Simulation summary

ωB97X-D3(BJ) predicts that the transition state of the gas-phase protolysis Hf(N(CH3)2)4 + (CH3)2NNH2 → Hf(CH3N(CH3)NH)(N(CH3)2)3 + HN(CH3)2 (on the singlet potential energy surface) has a magnitude of the imaginary frequency of 1209 cm-1 and a total Hirshfeld charge on the first reactant's atoms of -0.12 e.
B3LYP-D4/C-PCM gives the third transition state in the aqueous cleavage of the Zn-O bond of Zn(OH)(H2O)2-OSn(OH)3 (a cluster model of an oxide of In, Ga, Zn or Sn, such as IGZO or ITO) by oxalic acid (3 further explicit waters, etchant at 1 mol/L, a path on which the metal first binds the new group; at this point: Zn-O breaks) a magnitude of the imaginary frequency of 56 cm-1.
ωB97X-D3(BJ) predicts that the transition state of the gas-phase protolysis MoH(NH2)Cp2 + NH3 → Mo(NH2)2Cp2 + H2 (on the singlet potential energy surface) has a magnitude of the imaginary frequency of 1196 cm-1, a Mo-H distance (additional bond between the two reactants) of 1.88 Å, a Mo-H Mayer bond order (additional bond between the two reactants) of 0.20 and a total Hirshfeld charge on the first reactant's atoms of 0.03 e.
B3LYP-D4/C-PCM gives the third transition state in the aqueous cleavage of the Si-O bond of Si(OH)3-OGa(OH)2(H2O) (a cluster model of a silicate of Ga) by acid hydrolysis with H3O⁺ (3 further explicit waters, etchant at 1 mol/L, associative path; at this point: Si-O breaks) a magnitude of the imaginary frequency of 112 cm-1.
ωB97X-D3(BJ) gives the transition state of the gas-phase oxidative addition Ir(EtCp)(CO) + CH4 → IrH(EtCp)(CH3)(CO) (triplet path) a magnitude of the imaginary frequency of 914 cm-1, a total Hirshfeld charge on the first reactant's atoms of 0.00 e and a net spin population on the first reactant's atoms of 1.79.
ωB97X-D3(BJ) predicts that the saddle point for the gas-phase AlH(CH3)2 + CH3CH2OH → AlH(CH3CH2O)(CH3) + CH4 protonolysis reaction (on the singlet potential energy surface) has a magnitude of the imaginary frequency of 1313 cm-1, a Al-H distance (additional bond between the two reactants) of 1.80 Å, a Al-H Mayer bond order (additional bond between the two reactants) of 0.14 and a total Hirshfeld charge on the first reactant's atoms of -0.04 e.
ωB97X-D3(BJ) predicts that the transition state of the gas-phase protolysis Pt(CH3)3Cp + N2H4 → Pt(NH2NH)(CH3)2Cp + CH4 (on the singlet potential energy surface) has a magnitude of the imaginary frequency of 1546 cm-1 and a total Hirshfeld charge on the first reactant's atoms of -0.06 e.
ωB97X-D3(BJ) predicts that the gas-phase ligand-exchange TS for PtF6 + Ga(CH3)3 → Pt(CH3)F5 + Ga(CH3)2F (on the triplet potential energy surface) has a magnitude of the imaginary frequency of 97 cm-1, a F-Ga distance (additional bond between the two reactants) of 1.87 Å, a F-Ga Mayer bond order (additional bond between the two reactants) of 0.60, a total Hirshfeld charge on the first reactant's atoms of -0.76 e and a net spin population on the first reactant's atoms of 0.12.
B3LYP-D4/C-PCM predicts that the second transition state for cleavage of the Nb–O bond in the Nb2O5 cluster model NbO(OH)2-ONbO(OH)2 by HF2⁻ in water (3 further explicit waters, etchant at 1 mol/L, a path on which the metal first binds the new group; at this point: Nb-F forms) has a magnitude of the imaginary frequency of 77 cm-1.
ωB97X-V gives the gas-phase ligand-exchange TS for MoI4 + SiH2Cl2 → MoHI3 + SiHCl2I (on the triplet potential energy surface) a magnitude of the imaginary frequency of 103 cm-1, a Mo-Cl distance (additional bond between the two reactants) of 2.78 Å, a Mo-Cl Mayer bond order (additional bond between the two reactants) of 0.31, a Mo-Si distance (additional bond between the two reactants) of 2.86 Å, a Mo-Si Mayer bond order (additional bond between the two reactants) of 0.29 and a total Hirshfeld charge on the first reactant's atoms of -0.06 e.
ωB97X-D3(BJ) gives the transition state of the gas-phase ligand exchange Rh(acac)(cod) + SiH2I2 → Rh(cod)I + SiH2IOC(CH3)(CHC(CH3)(O)) (singlet path; acac: acetylacetonate, cod: 1,5-cyclooctadiene) a magnitude of the imaginary frequency of 61 cm-1 and a total Hirshfeld charge on the first reactant's atoms of 0.25 e.
ωB97X-D3(BJ) gives the transition state of the gas-phase insertion MoCp2Cl2 + SiH2 → Mo(SiH2Cl)Cp2Cl (on the singlet potential energy surface) (remark: spin-contaminated) a magnitude of the imaginary frequency of 1703 cm-1, a total Hirshfeld charge on the first reactant's atoms of 0.25 e and a magnitude of the net spin population on the first reactant's atoms of 0.27.
ωB97X-D3(BJ) predicts that the transition state of the gas-phase ligand exchange Ni(acac)2 + SiH2I2 → Ni(acac)I + SiH2IOC(CH3)(CHC(CH3)(O)) (triplet path; acac: acetylacetonate) has a magnitude of the imaginary frequency of 84 cm-1, a O-Si distance (additional bond between the two reactants) of 2.35 Å, a O-Si Mayer bond order (additional bond between the two reactants) of 0.21, a total Hirshfeld charge on the first reactant's atoms of 0.24 e and a net spin population on the first reactant's atoms of 1.89.
ωB97X-D3(BJ) gives the saddle point for the gas-phase SiH2IN(CH3)2 + HI → SiHI2N(CH3)2 + H2 protonolysis reaction (on the singlet potential energy surface) a magnitude of the imaginary frequency of 516 cm-1, a Si-H distance (additional bond between the two reactants) of 1.85 Å, a Si-H Mayer bond order (additional bond between the two reactants) of 0.21 and a total Hirshfeld charge on the first reactant's atoms of 0.26 e.
ωB97X-D3(BJ) predicts that the saddle point for the gas-phase Hf(CH3O)4 + HI → Hf(CH3O)3I + CH3OH protonolysis reaction (on the singlet potential energy surface) has a magnitude of the imaginary frequency of 47 cm-1 and a total Hirshfeld charge on the first reactant's atoms of 0.01 e.
ωB97X-D3(BJ) gives the protolysis transition state (ReCl5 + (CH3)2NNH2 → Re(CH3N(CH3)NH)Cl4 + HCl, gas phase) (on the triplet potential energy surface) a magnitude of the imaginary frequency of 982 cm-1, a total Hirshfeld charge on the first reactant's atoms of -0.43 e and a net spin population on the first reactant's atoms of 2.02.
ωB97X-D3(BJ) gives the transition state of the gas-phase protolysis InCp + N2H4 → In(NH2NH) + CpH (on the singlet potential energy surface) a magnitude of the imaginary frequency of 816 cm-1 and a total Hirshfeld charge on the first reactant's atoms of 0.08 e.
ωB97X-D3(BJ) gives the transition state of the gas-phase protolysis WOF4 + (CH3)2NNH2 → WO(CH3N(CH3)NH)F3 + HF (singlet path) a magnitude of the imaginary frequency of 612 cm-1 and a total Hirshfeld charge on the first reactant's atoms of -0.41 e.
ωB97X-D3(BJ) predicts that the transition state of the gas-phase protolysis Al(CH3CH(CH3)O)(CH3)(NH2) + NH3 → Al(CH3CH(CH3)O)(NH2)2 + CH4 (singlet path) has a magnitude of the imaginary frequency of 1489 cm-1, a Al-H distance (additional bond between the two reactants) of 1.80 Å, a Al-H Mayer bond order (additional bond between the two reactants) of 0.18 and a total Hirshfeld charge on the first reactant's atoms of -0.04 e.
ωB97X-D3(BJ) predicts that the gas-phase ligand-exchange TS for RuHF4 + SiH4 → RuH2F3 + SiH3F (on the doublet potential energy surface) (remark: spin-contaminated) has a magnitude of the imaginary frequency of 581 cm-1, a Ru-Si distance (additional bond between the two reactants) of 2.92 Å, a Ru-Si Mayer bond order (additional bond between the two reactants) of 0.24, a total Hirshfeld charge on the first reactant's atoms of -0.10 e and a net spin population on the first reactant's atoms of 0.94.
ωB97X-D3(BJ) predicts that the transition state of the gas-phase oxidative addition RuCl2(CO)2 + CH4 → RuH(CH3)Cl2(CO)2 (singlet path, step 1 of 2) has a magnitude of the imaginary frequency of 66 cm-1 and a total Hirshfeld charge on the first reactant's atoms of 0.00 e.
ωB97X-V predicts that the transition state of the gas-phase ligand exchange MoOCl4 + Al(N(CH3)2)3 → MoO(N(CH3)2)Cl3 + Al(N(CH3)2)2Cl (on the singlet potential energy surface) has a magnitude of the imaginary frequency of 37 cm-1 and a total Hirshfeld charge on the first reactant's atoms of 0.02 e.
ωB97X-D3(BJ) predicts that the transition state of the gas-phase reaction MoH2Cp2 + Si(OH)(CH3)(OSiH3)2 → MoH(OSi(CH3)(OSiH3)2)Cp2 + H2 (singlet path; second reactant: a molecular model of a silanol beside a methyl; surface modeled: a low-k organosilicate) has a magnitude of the imaginary frequency of 622 cm-1, a Mo-H distance (additional bond between the two reactants) of 2.36 Å, a Mo-H Mayer bond order (additional bond between the two reactants) of 0.19 and a total Hirshfeld charge on the first reactant's atoms of 0.59 e.
ωB97X-D3(BJ) predicts that the transition state of the gas-phase ligand exchange Pt(CH3)2(cod) + SiH3N(CH3)2 → Pt(N(CH3)2)(CH3)(cod) + SiH3CH3 (singlet path; cod: 1,5-cyclooctadiene) has a magnitude of the imaginary frequency of 142 cm-1 and a total Hirshfeld charge on the first reactant's atoms of 0.22 e.
ωB97X-D3(BJ) gives the transition state of the gas-phase protolysis W((CH3)3CN)2(N(CH3)2)2 + N2H4 → W((CH3)3CN)2(N(CH3)2)(NH2NH) + HN(CH3)2 (on the singlet potential energy surface) a magnitude of the imaginary frequency of 1310 cm-1 and a total Hirshfeld charge on the first reactant's atoms of -0.01 e.
ωB97X-D3(BJ) predicts that the gas-phase ligand-exchange TS for RhCl3 + SiH(CH3)3 → RhHCl2 + SiCl(CH3)3 (on the triplet potential energy surface) has a magnitude of the imaginary frequency of 110 cm-1, a Rh-Si distance (additional bond between the two reactants) of 2.64 Å, a Rh-Si Mayer bond order (additional bond between the two reactants) of 0.41, a total Hirshfeld charge on the first reactant's atoms of -0.26 e and a net spin population on the first reactant's atoms of 2.03.
ωB97X-D3(BJ) gives the transition state of the gas-phase silylation Sc(Me-amd)Cp2 + SiH4 → Sc(SiH3)Cp2 + HMe-amd (singlet path; HMe-amd: N,N'-dimethylacetamidine, Me-amd: N,N'-dimethylacetamidinate) a magnitude of the imaginary frequency of 1335 cm-1, a Sc-H distance (additional bond between the two reactants) of 2.06 Å, a Sc-H Mayer bond order (additional bond between the two reactants) of 0.17 and a total Hirshfeld charge on the first reactant's atoms of 0.13 e.
ωB97X-D3(BJ) predicts that the transition state of the gas-phase ligand exchange Mo(CH2CHCH2)Cp(CO)2 + SiH(CH3)3 → MoHCp(CO)2 + Si(CH2CHCH2)(CH3)3 (on the singlet potential energy surface) has a magnitude of the imaginary frequency of 166 cm-1, a Mo-Si distance (additional bond between the two reactants) of 2.85 Å, a Mo-Si Mayer bond order (additional bond between the two reactants) of 0.34 and a total Hirshfeld charge on the first reactant's atoms of 0.10 e.
ωB97X-D3(BJ) predicts that the saddle point for the gas-phase Hf(CH3O)2(NH2)2 + NH3 → Hf(CH3O)(NH2)3 + CH3OH protonolysis reaction (on the singlet potential energy surface) has a magnitude of the imaginary frequency of 792 cm-1 and a total Hirshfeld charge on the first reactant's atoms of -0.01 e.
ωB97X-D3(BJ) gives the gas-phase ligand-exchange TS for Ni(CH3)Cl + Al(CH3)3 → Ni(CH3)2 + Al(CH3)2Cl (S = 1 pathway, step 2 of 2) a magnitude of the imaginary frequency of 44 cm-1, a total Hirshfeld charge on the first reactant's atoms of 0.01 e and a net spin population on the first reactant's atoms of 1.88.
ωB97X-D3(BJ) gives the transition structure for RuH(C6H6)(CH3) formation from Ru(C6H6) and CH4 by gas-phase oxidative addition (step 2 of the 2-step path with 2S+1 = 1) (remark: spin-contaminated) a magnitude of the imaginary frequency of 803 cm-1, a total Hirshfeld charge on the first reactant's atoms of 0.07 e and a magnitude of the net spin population on the first reactant's atoms of 0.02.
ωB97X-D3(BJ) predicts that the activated complex of the insertion SiH2Cl2(g) + GeH2(g) → GeH3SiHCl2(g) (on the singlet potential energy surface) has a magnitude of the imaginary frequency of 181 cm-1 and a total Hirshfeld charge on the first reactant's atoms of 0.03 e.